## (110) BiHgBaNa surface (F-43m), d_slab = 11.3 Å
r2SCAN+SOC results
VBM depth below vacuum: 3.08 eV

## (11-20) Al2CuAg2 surface (R3m), d_slab = 5.7 Å
r2SCAN results
average nearest-neighbor distance ⟨dNN⟩: 2.564 Å
film thickness t from the outermost nuclear positions: 4.308 Å
smallest interatomic separation: 2.419 Å

## BaAl2Se4 (Cccm)
r2SCAN+D3(BJ) results
effective mass of electrons: 0.53 m_0

## RuZr5 (P4/mmm), Hf substituting for Zr (site 3 of 3), site fraction 1/20
PBEsol results
substitutional energy: 0.07 eV

## YRu2GeP (I4mm), Cu substituting for Ru, 1 in 10
SG4 results
density of electronic states g(E) within roughly 0.4 eV on either side of the Fermi level: 0.445 states/eV per atom

## TaTiSi, (100)-cut slab, around 11 Å in thickness, indices relative to the ordered structure's axes, outermost Ti exchanged for Hf
rev-vdW-DF2 results
calculated E_gap: 0.00 eV

## (111) Al2Y6O surface (Fm-3m), d_slab = 21.8 Å
MACE-MPA-0 (machine-learned potential) results
specific surface energy: 1.11 J/m2

## Al8Au (I4/mmm)
HSE06 results
remark: doubtful: it includes the strain energy of another functional's geometry
formation energy: -0.07 eV/atom

## MgZnSSe (Cm)
HSE06 results
formation energy: -1.18 eV/atom

## Mo2TaS6, neutral Mo vacancy (site 1 of 2) in a sheet, pure-element reservoirs, 27-atom supercell
PBEsol results
defect formation enthalpy ΔHf: 6.75 eV

## ZnCdMg2Te4 (Cm), neutral Cd-on-Zn antisite, 32 atoms per supercell
r2SCAN results
mean radial displacement of the defect's first coordination shell (positive outward): 0.153 Å
displacement d_max of the most displaced host atom: 0.155 Å

## SnCa3F2 (Cmcm), Na substituting for Ca (4-fold site), site fraction 1/12
HSE06 results
remark: doubtful: it includes the strain energy of another functional's geometry
substitutional energy: 1.44 eV

## (100) Pd8Ta surface (I4/mmm), d_slab = 8.2 Å
HSE06 results
calculated E_gap: 0.00 eV

## La4RhIn (C2/c)
r2SCAN results
lattice parameter a: 9.019 Å
length of lattice vector b: 14.63 Å
unit-cell parameter c: 6.256 Å
density: 6.871 g/cm3
average nearest-neighbor distance ⟨dNN⟩: 3.035 Å
lattice angle β of the conventional cell: 115.1 °

## Sr2SbBr (R-3m)
PBEsol results
elastic Debye temperature θD: 181.3 K

## (100) HgGeSe surface (P21/m), d_slab = 11.8 Å
SCAN+rVV10 results
E_vac − E_CBM: 4.32 eV

## Ga2ZnPdLa (I-4m2)
HSE12s results
density of electronic states g(E) within roughly 0.2 eV on either side of the Fermi level: 0.523 states/eV per atom

## SnHgCu2Se2Te2 (Fmm2), neutral Cu vacancy, pure-element reservoirs, 32-atom supercell
r2SCAN results
defect formation enthalpy ΔHf: 0.37 eV

## Ca2Cu2PAs (P-6m2), (11-20) surface, 6.1 Å film
N12-SX results
calculated E_gap: 1.17 eV

## K4H3Cl (Cmmm), neutral H vacancy (site 1 of 2), 48-atom cell
r2SCAN results
total spin magnetic moment of the cell: 1 μB
largest atomic spin magnetic moment: 0.024 μB

## Ru3Co2Rh3 (Pmm2)
MACE-MPA-0 (machine-learned potential) results
shear sound speed (polycrystalline): 3.487 km s⁻¹
elastic Debye temperature θD: 488.0 K

## (110) Al3NiRu2 surface (P4/mmm), d_slab = 8.4 Å
r2SCAN results
average nearest-neighbor distance ⟨dNN⟩: 2.503 Å
film thickness t from the outermost nuclear positions: 6.355 Å
smallest interatomic separation: 2.414 Å

## rock-salt CdS (Fm-3m), Er substituting for Cd, 1 in 16
r2SCAN0 results
remark: doubtful
calculated maximum gap around the Fermi energy: 1.083 eV
calculated HOMO-LUMO energy gap ΔEHL: 0.000 eV
total spin magnetic moment of the cell: 2.75 μB
largest atomic spin magnetic moment: 2.700 μB
experiment: undoped CdS (hexagonal (greenockite)): band gap 2.42 eV (direct)

## ordered WS1.5Te0.5 (P2/m)
HISS results
calculated direct gap Eg,dir: 1.868 eV
hole conductivity effective mass (directional harmonic mean): 0.737 m_0

## AlGaCuHf (Pmmm), Au substituting for Ga, site fraction 1/8
HISS results
density of electronic states g(E) within roughly 0.4 eV on either side of the Fermi level: 0.282 states/eV per atom

## Al4CuNi2 (R3m)
PBEsol results
density of electronic states g(E) within roughly 0.4 eV on either side of the Fermi level: 0.484 states/eV per atom

## CrMo3Ta2C6 (P3m1), Si substituting for C (site 1 of 6), site fraction 1/24
r2SCAN+SOC results
density of electronic states g(E) within roughly 0.4 eV on either side of the Fermi level: 0.446 states/eV per atom

## PtSnS3Te (Cm)
HSEsol results
density of electronic states g(E) within roughly 0.4 eV on either side of the Fermi level: 0.085 states/eV per atom

## Y8Si3PTe4 (R-3m), neutral Te-on-Si antisite, 32 atoms per supercell
r2SCAN results
mean radial displacement of the defect's first coordination shell (positive outward): 0.155 Å
displacement d_max of the most displaced host atom: 0.163 Å

## Ni7Co5Fe4 (P2/m)
PBEsol results
density of electronic states g(E) within roughly 0.4 eV on either side of the Fermi level: 0.919 states/eV per atom
spin polarization ratio near the Fermi energy: -45.98 %
largest atomic spin magnetic moment: 2.744 μB

## Cu3AsSe4 (P-43m), P substituting for As, 1 in 8
EV93 results
density of electronic states g(E) within roughly 0.4 eV on either side of the Fermi level: 0.426 states/eV per atom

## BaHg2 (Imma), (110) surface, 6.5 Å film
MACE-MPA-0 (machine-learned potential) results
specific surface energy: 0.41 J/m2